Computed values

SevenNet-0 (machine-learned potential) predicts that trigonal Nb2Ta2AlGa (space group P-3m1, no. 164) (2:2 superlattice) has a formation energy of -0.23 eV per atom.

TASK predicts that trigonal BaAlSnH (space group P3m1, no. 156) has a calculated band gap of 1.33 eV.

HSE06 predicts that CuPt-ordered InGaAs2 (space group R3m, no. 160) has a volume of 25.6 Å³ per atom.

PBEsol gives monoclinic MgZn3Hg2S2Se4 (space group Cm, no. 8) a formation energy of -0.62 eV per atom.

PBEsol gives SnTe (space group P63/mmc) a density of states within about 0.4 eV of the Fermi level of 0.237 states/eV per atom.

PBEsol gives tetragonal BaCaAg4Ge4 (space group P4/mmm, no. 123) (1:1 superlattice) a volume of 21.0 Å³ per atom.

PBEsol gives tetragonal GdZn2Ge2 (space group I4/mmm, no. 139) a density of states within about 0.4 eV of the Fermi level of 0.600 states/eV per atom, a spin polarisation near the Fermi level of -48.09 % and a largest spin moment on one atom of 6.742 μB.

HSE06 gives TiFeIrGa (space group F-43m) a volume of 13.2 Å³ per atom.

r2SCAN gives monoclinic Mg2TiGeO6 (space group C2/m, no. 12) (1:1 superlattice) a hole mass (harmonic mean over directions) of 1.013 m_e.

BEEF-vdW predicts that monoclinic Hf2Ta2InGa (space group P2/c, no. 13) (2:2 superlattice) (remark: doubtful: it includes the strain energy of another functional's geometry) has a formation energy of -0.04 eV per atom.

r2SCAN gives MoNi (space group Pmma) a volume of 12.9 Å³ per atom.

AM05 gives CdHgS2 (space group P4/mmm) (1 + 1 superlattice) a density of states within about 0.4 eV of the Fermi level of 0.246 states/eV per atom.

LDA predicts that Ti4GeB2P (space group P-6m2) (remark: doubtful: it includes the strain energy of another functional's geometry) has a formation energy of -0.71 eV per atom.

PET-OMat-S (machine-learned potential) predicts that tetragonal ZrTiAl6 (space group I4mm, no. 107) (1:1 superlattice) has a shear modulus (Hill average) of 75.01 GPa, a Young's modulus (Hill average) of 180.5 GPa, a highest zone-centre vibration of the computed cell of 341.0 cm⁻¹, a Poisson's ratio (Hill average) of 0.203, a longitudinal speed of sound in a polycrystal of 7.322 km/s and a transverse speed of sound in a polycrystal of 4.468 km/s.

r2SCAN predicts that rhombohedral Pt6SnPb (space group R-3m, no. 166) (2:2 superlattice) has a density of 18.50 g/cm³, a mean distance to the nearest neighbour of 2.831 Å, a lattice constant a of 5.751 Å, a lattice constant c of 28.14 Å, a mean distance from Sn to its 12 nearest neighbours of 2.852 Å and a mean distance from Pb to its 12 nearest neighbours of 2.897 Å.

r²SCAN+SOC predicts that orthorhombic Cu3In (space group Pmmn, no. 59) has a density of states within about 0.4 eV of the Fermi level of 0.306 states/eV per atom.

PBEsol predicts that monoclinic Nb2V2CrMoAl2 (space group Pm, no. 6) (1:1 superlattice) has a spin polarisation near the Fermi level of -2.53 % and a largest spin moment on one atom of 0.249 μB.

r²SCAN+rVV10 gives monoclinic PbSnSSe (space group Cm, no. 8) a hole mass (harmonic mean over directions) of 0.307 m_e.

PBEsol gives B27 TiSi a volume of 14.5 Å³ per atom.

PET-OMat-S (machine-learned potential) predicts that tetragonal Cr4AlGa (space group P4/nmm, no. 129) (2:2 superlattice) has a formation energy of -0.08 eV per atom.

BEEF-vdW predicts that tetragonal MnCoFe2Al8 (space group P4/mmm, no. 123) (1:1 superlattice) has a formation energy of -0.35 eV per atom.

TASK gives monoclinic InSeS (space group C2/m, no. 12) a calculated band gap of 1.32 eV.

PBEsol gives tetragonal MoWFe2Pt4 (space group P4/mmm, no. 123) (2:2 superlattice) a formation energy of -0.25 eV per atom.

r2SCAN predicts that tetragonal NbMo4 (space group I4/m, no. 87) has a density of states within about 0.4 eV of the Fermi level of 0.506 states/eV per atom.